- A15 Mo₃Si: r²SCAN equilibrium crystal shape (ECS) elongation 1, flatness of the equilibrium crystal shape 1, percentage area of the main crystallographic form in the equilibrium habit 46 %, average surface energy of the equilibrium crystal shape 2.81 J/m2, formation energy at a particle size of 5 nm -0.016 eV atom⁻¹, Wulff crystal sphericity 0.98
- Co3Pt7 [C2/m]: r²SCAN+rVV10 equilibrium crystal shape (ECS) elongation 1.01, flatness of the equilibrium crystal shape 1, average surface energy of the equilibrium crystal shape 2.202 J/m2, formation energy at a particle size of 5 nm 0.138 eV atom⁻¹, Wulff crystal sphericity 0.92